Calculated properties

Formula; System; Functional; Remark; Stable charge with the Fermi level at the VBM of GaN [e]; Stable charge with the Fermi level at the CBM of GaN [e]
Ga dangling bond (backed by three N) with Si in place of the Ga near the interface of SiO2 on GaN(1-100); 0.6 Å into the GaN from interface 1; TASK; "one site in one model; shallow levels aren't counted"; 2; 0.00